Calculated properties

compound  system  functional  remark  electron effective mass m* [m0]  measured
anatase (titanium dioxide)  +1% biaxial strain in the (110) plane  GFN1-xTB (tight binding)  doubtful  1.07  unstrained TiO2 (anatase, I41/amd): electron mass = 1 m_e (smallest effective mass, slightly oxygen-deficient)